First-principles data

Crystal & Space group & Case & Functional & Remark & Result \\
\hline
BaCoTe2O8 & C2/m & (100) surface, 8.5 Å film & r2SCAN+rVV10 & - & magnetic moment 0.25 μB per atom \\
Ti2Ru & #139 & vanadium at the Ti position, 1 in 18 & HSE & - & density of states within about 0.4 eV of the Fermi level 0.686 states/eV per atom \\
Ti6GaSi & #187 & - & GGA-PBEsol & - & density of states within about 0.4 eV of the Fermi level 0.980 states/eV per atom \\
Ru7B3 & P63mc & P substituting for B, 1 in 12 & GGA-PBEsol & - & substitution energy 0.03 eV \\
orthorhombic molybdenum monoboride & - & - & r²SCAN & - & density of states within about 0.2 eV of the Fermi level 0.419 states/eV per atom; mean Fermi velocity 6.096 10⁵ m/s \\
Rb4AuBr3 & #65 & neutral V(Br) (site 1 of 2), 32-atom cell & r²SCAN & - & computed widest gap near the Fermi level 2.861 eV; computed gap between filled and empty levels 0.289 eV \\
Sr2Pd4ZnSi3 & P-4m2 & - & revTPSS & doubtful: it includes the strain energy of another functional's geometry & formation energy -0.68 eV per atom \\
CaZrP2 & R3m & (11-20) surface, 3.8 Å film & r²SCAN & - & computed smallest direct gap 0.946 eV \\